Compound  Space group  System  Method  V/N [Å^3/atom]
CaCu2O3  Pmmn, No. 59  [100] axis strained uniaxially by -1.5%  PET-OMAD-S (machine-learned potential)  12.0
Ca2WSeO8  P2/c, No. 13  -  PET-OMAD-S+D3(BJ) (machine-learned potential)  12.2
MgPb4SSe4  I4/m  -1% biaxial strain in the (001) plane  PET-OMAD-S (machine-learned potential)  25.9
RhNiZnGa  F-43m  -  GGA-PBEsol  12.5
ZnGeSe  P3m1, No. 156  -  GGA-PBEsol  19.0
NiInSn  P4mm  at 4 GPa  r²SCAN  18.4
Ta3Zr2Fe2  C2/m, No. 12  +1.2% isotropic strain within the (001) plane  r²SCAN  17.5
Mg6Ir2Ag  P-3m1  -  SCAN+rVV10  16.5
GaAl4PAs4  R3m  -  PET-OMAD-S (machine-learned potential)  22.3
ScRhAuSn  I-4m2, No. 119  -  GGA-PBEsol  17.5
Zr3W  Immm, No. 71  -  r²SCAN  21.1
Mg2HfAsO6  R3, No. 146  -  rMS-RPBEl  11.2
Rb2NiF5  P4/mmm, No. 123  nonmagnetic calculation  r²SCAN  17.8
Mg2CdZnO4  Pm, No. 6  [100] axis strained uniaxially by +0.8%  MACE-MPA-0+D3(BJ) (machine-learned potential)  13.0
Pd2Pt6In  Imm2, No. 44  +1.5% isotropic strain within the (100) plane  SevenNet-l3i5 (machine-learned potential)  16.2
Pd3Ni13  P-6m2, No. 187  -  r²SCAN  11.5
Li2NaTa3O9  P-3m1, No. 164  -  MACE-MPA-0 (machine-learned potential)  12.6
YCoIr4  Cmmm, No. 65  at 2.5 GPa  PET-OMat-S (machine-learned potential)  16.4
Ir3Si2  P-3m1, No. 164  -2% isotropic strain within the (0001) plane  vdW-DF3-opt1  14.1
Cu2Ga4S6IBr  P1, No. 1  at 1.5 GPa  r²SCAN  21.5
TiVMo2N2  Amm2  -  GGA-PBEsol  11.6
HfPd2Cu  Pmmn  -  GGA-PBEsol  15.0
URuB4  Cmmm  +2% uniaxial strain along [001]  MACE-MPA-0 (machine-learned potential)  10.2
MnNi3Cu3  I4mm, No. 107  -  GGA-PBEsol  11.0